DFT results

formula  space group  method  result
NbHf2SiC4  P3m1  PBEsol  c33 308.7 GPa; c44 36.99 GPa; ν_H 0.353; polycrystalline longitudinal sound velocity 5.616 km/s; speed of sound (shear waves, polycrystal) 2.676 km/s; θ_D from elastic constants 373.4 K
Y2Pt3AuAl2  P3m1  PET-OMat-S (machine-learned potential)  formation energy from the elements -1.1 eV atom⁻¹